{"compound": "La2PdPtPAsO2", "space_group": "Pmm2", "method": "MS-B86bl", "remark": "doubtful: it includes the strain energy of another functional's geometry", "energy of mixing from La2Pd2PAsO2 and La2Pt2PAsO2 in the P4mm structure [meV/atom]": -9.961}